Calculated properties

Calculations on AuSb2 [Pa-3] (wavelength: 633, thickness: 10) with r²SCAN, for the best-conducting or the mean polarisation (remark: above a zero of ε1 at 1.00 eV that is too damped to count) yield a lowest plasmon energy ħω_p (highest-conductivity or averaged polarization) of 15.06 eV.
With r²SCAN, for the best-conducting or the mean polarisation, we obtain for Y3Ti2N4 [P-3m1, no. 164] (remark: above a zero of ε1 at 2.36 eV that is too damped to count) a lowest plasmon energy ħω_p (highest-conductivity or averaged polarization) of 13.58 eV.
With r²SCAN, for the best-conducting or the mean polarisation, we obtain for Mn3CoSi4 [R3, no. 146] (remark: above a zero of ε1 at 0.23 eV that is too damped to count) a lowest plasmon energy ħω_p (highest-conductivity or averaged polarization) of 21.96 eV.
With r²SCAN, for the best-conducting or the mean polarisation, we obtain for TiMo3 [Immm, no. 71] (remark: above a zero of ε1 at 3.30 eV that is too damped to count) a lowest plasmon energy ħω_p (highest-conductivity or averaged polarization) of 11.15 eV.
With r²SCAN, for the best-conducting or the mean polarisation, we obtain for Hf3C2N [Immm] (remark: above a zero of ε1 at 1.81 eV that is too damped to count) a lowest plasmon energy ħω_p (highest-conductivity or averaged polarization) of 22.04 eV.
With r²SCAN, for the best-conducting or the mean polarisation, we obtain for ScTiRu2 [Fm-3m, no. 225] (remark: above a zero of ε1 at 1.20 eV that is too damped to count) a lowest plasmon energy ħω_p (highest-conductivity or averaged polarization) of 11.22 eV.
Calculations on MnFeCo2 [Fm-3m, no. 225] with r²SCAN, for the best-conducting or the mean polarisation (remark: above a zero of ε1 at 0.51 eV that is too damped to count) yield a lowest plasmon energy ħω_p (highest-conductivity or averaged polarization) of 7.36 eV.
With r²SCAN+rVV10, for the best-conducting or the mean polarisation, we obtain for Th2Cu2Sn [Cmmm, no. 65] (remark: above a zero of ε1 at 1.11 eV that is too damped to count) a lowest plasmon energy ħω_p (highest-conductivity or averaged polarization) of 14.12 eV.
With r²SCAN+rVV10, for the best-conducting or the mean polarisation, we obtain for Ru5Rh4 [R-3m, no. 166] a lowest plasmon energy ħω_p (highest-conductivity or averaged polarization) of 10.18 eV.
Calculations on PrNdSb [I4/mmm, no. 139] with r²SCAN, for the best-conducting or the mean polarisation (remark: above a zero of ε1 at 1.81 eV that is too damped to count) yield a lowest plasmon energy ħω_p (highest-conductivity or averaged polarization) of 13.54 eV.
Calculations on IrCu2Ga7 [P4/mnc] with r²SCAN, for the best-conducting or the mean polarisation (remark: above a zero of ε1 at 1.69 eV that is too damped to count) yield a lowest plasmon energy ħω_p (highest-conductivity or averaged polarization) of 15.05 eV.
With r²SCAN, for the best-conducting or the mean polarisation, we obtain for Mn3C [Pnma] (remark: above a zero of ε1 at 0.36 eV that is too damped to count) a lowest plasmon energy ħω_p (highest-conductivity or averaged polarization) of 17.45 eV.